When a loss peak (mostly the O-H stretch of hydrogen-bonded OH bonded to Ga and In) in the infrared difference spectrum (after less before, reacting groups only, field normal to the surface, 20 cm-1 line width) of the step O-H* + O-WF5* → (O)2WF4* + HF (earlier: WF6 binds at O-H and loses F as HF) on OH-terminated amorphous InGaZnO4 (6.9 OH nm⁻²) (1.2 nm² cell) is calculated with r2SCAN+rVV10 (remark: such values missed their lab check in r2SCAN+rVV10; one small patch, and a learned potential made the glass; the product may have lower forms), the band position (harmonic approximation) is 3262 1/cm.

When the removal of one surface atom as SiBr(g) on 4H-SiC(11-20), clean before adsorbing 1.9 Br nm⁻² (1.07 nm² cell) is calculated with RPBE//r2SCAN+rVV10 (remark: not checked against measurements; an upper bound), the energy of removal at the most favourable site found, using surface ligands where any are needed is 7.26 eV.

We ran HSE on an oxygen interstitial defect paired with platinum at a substitutional site (O_i–Pt_Si) in Si (silicon) (net spin 0 μB at charge 0 and 1 μB at charge -1) (remark: such barriers missed their lab check, and real ones can be far lower) and found that its classical activation energy for electron capture at charge 0, from the CC diagram is 0.02 eV, its Marcus activation energy for electron capture by the defect in charge state 0 is 0.02 eV and its Marcus barrier for valence-band hole capture by the -1 charge state is 1.38 eV.

When the band of the wag of SiH2 bonded to N and O (mixed with the C-C stretch of CH3 bonded to C; one mode per cell) at the reacting site after the step O-SiMe3* + SiH2(NEt2)2 → O-SiH2(NEt2)* + SiMe3(NEt2) (earlier: SiMe3(NMe2) binds at O-H and loses NMe2 as HNMe2) on α-cristobalite SiO2(101) surface with 4.9 single silanol groups per nm² (1.6 nm² cell) is calculated with GGA-PBEsol (remark: not checked against measurements; the product may have lower forms), the surface-normal component of the infrared intensity per cell is 3.8 km/mol.

When an O atom (bonded to 3 In and 1 Ga; to 4 In without the defect; 3.46 Å from the defect) at an O vacancy holding two H (charge 0; as two H on metals; the missing O was bonded to 1 In, 1 Ga and 1 Zn; nearest metals Ga at 1.7 Å, Zn at 2.1 Å, In at 2.2 Å, Zn at 3.4 Å and Ga at 3.5 Å) in In-Ga-Zn oxide (amorphous, 2:1:2 metal atomic ratio) is calculated with LAK on r2SCAN geometries (remark: such values missed their lab check; a learned potential made the glass), the ¹⁷O quadrupolar coupling constant C_Q is 2.83 MHz.

We ran r2SCAN + T-matrix and Boltzmann transport on Be on In's site in bixbyite In2O3 (Ia-3) (C2-symmetric In site, charge +3, Be relaxed off the site, no free-carrier scattering) (remark: this method missed its lab check on dopants that give free carriers; the defect's scattering is probably a little low) and found that its lattice contribution to the thermal conductivity at 300 K with 1 × 10¹⁷ defects per cm³ is 13.4 W m-1 K-1, its κ_lat(300 K) at a defect concentration of 1×10¹⁸ cm⁻³ is 13.4 W m-1 K-1, its kL (300 K, defect conc. 1e19 cm⁻³) is 12.9 W m-1 K-1, its lattice thermal conductivity at 300 K for a defect concentration of 1 × 10²⁰ cm⁻³ is 10.1 W m-1 K-1 and its lattice thermal conductivity at 300 K for a defect concentration of 1 × 10²¹ cm⁻³ is 5.27 W m-1 K-1.

When Ti2AlC (P63/mmc) (MAX-phase structure, in tension along [10-10], other stresses relaxed) is calculated with r²SCAN (remark: past the first instability in r2SCAN), the lowest phonon frequency at 15% tensile strain (small-supercell wavevectors, translational modes excluded, negative if imaginary) is -1.47 THz and the lowest phonon frequency at 17.5% tensile strain (small-supercell wavevectors, translational modes excluded, negative if imaginary) is -2.17 THz.

When O-site N near the a-Al2O3/a-InGaZnO4 interface (1.4 Å into the amorphous Al2O3 from interface 2, at a site bonded to 3 Al) is calculated with r²SCAN (remark: one site in one model; one charge is only metastable; the glass itself may hold the carrier; the same calculation in HSE06 missed its lab check), the +1/0 CTL referenced to the VBM of amorphous InGaZnO4 is -0.21 eV.

We ran r²SCAN on Be-doped polar orthorhombic Hf0.5Zr0.5O2 (Pca2₁) with Be on 3.12% of cation sites and charge-compensating vacancies on 1.56% of O sites (clamped to the polar phase's (111) plane at -2% biaxial strain, in its own lowest orientation, one quasi-random Zr16Hf15BeO63 cell) (remark: not checked against measurements) and found that its pseudocubic short-axis length is 5.013 Å, its middle pseudocubic lattice parameter is 5.055 Å and its largest pseudocubic lattice parameter is 5.224 Å.

When a free-standing HfO2 slab (parent phase: monoclinic P21/c, orientation: (-111), cation layers: 6) (with 2 H2O taken up on each face, doped with 2 Gd for Hf and 1 O vacancy per 44 Å² cell, dopants in the middle layers) is calculated with r2SCAN+rVV10 (remark: not checked against measurements), the ECN_av(Gd) is 6.45, the average bond length around gadolinium is 2.284 Å, the mean QTAIM charge of Gd is 2.11 e, the distance between the two closest Gd atoms is 3.57 Å, the nearest oxygen vacancy–gadolinium distance is 1.88 Å and the average bond vector change in regions remote from the dopants is 0.05 Å.

We ran r2SCAN on HSE06 geometries on tantalum replacing zirconium (TaZr) in monoclinic zirconium dioxide (P21/c) (charge 0, spin 1/2, about C1 symmetry, nucleus: Zr with 7 O at 2.05 to 2.28 Å, 3.44 Å from the atom with the most spin) and found that its net spin within the atom's Voronoi cell is 0.017 electrons.

We ran r²SCAN on a silicon dangling bond back-bonded to three silicon atoms near the interface of HfSiO4 with Si(001) (0.5 Å into the Si from interface 2, the lower (001) face of Si against HfSiO4, total charge 0, reaction: Si• + H2O → Si-OH + H) (remark: one path at one site in one model; the released atom ends up bonded, not free; an end point may not be fully relaxed; the path dips below its start; the path dips below its end; not checked against measurements) and found that its ΔE_rxn is -0.25 eV.

When the neutral nitrogen vacancy (VN) in Nb4N3 (I4/mmm) (the lowest of the inequivalent N sites, removed N referred to the pure element) is calculated with RPBE on rescaled r2SCAN geometries (remark: not checked against measurements), the formation energy E_f is 1.76 eV.

We ran LAK on r2SCAN geometries on a Ga atom (bonded to 4 O; 3.75 Å from the defect) at an O vacancy holding one H (charge +1; as H on metal; the missing O was bonded to 4 Zn; nearest metals Zn at 2.0 Å, Zn at 2.0 Å, Zn at 2.9 Å, Zn at 2.9 Å and Zn at 3.3 Å) in In-Ga-Zn oxide (amorphous, 1:3:6 metal atomic ratio) (remark: such values missed their lab check; a learned potential made the glass) and found that its ⁷¹Ga quadrupolar coupling constant C_Q is 18.5 MHz.

When an In atom (bonded to 6 O; 3.90 Å from the defect) at an O vacancy holding one H (charge +1; as H on metal; the missing O was bonded to 1 In and 2 Ga; nearest metals Ga at 1.8 Å, In at 2.3 Å, Zn at 2.8 Å, Zn at 2.8 Å and Zn at 3.1 Å) in In-Ga-Zn oxide (amorphous, 1:2:1 metal atomic ratio) is calculated with HSE06 on r2SCAN geometries (remark: such values missed their lab check, which had only other elements; a learned potential made the glass), the ¹¹⁵In C_Q is 155 MHz.

We ran PBE0-D3(BJ)//ωB97X-D3(BJ) (ωB97X-V for some structures) on the gas-phase protolysis RuF5 + H2O2 → Ru(OOH)F4 + HF (remark: the same calculation in ωB97M-V missed its lab check on activation energies) and found that its Δ‡H at 298 K (quartet path, vs. separated reactants) is -15.0 kJ mol⁻¹.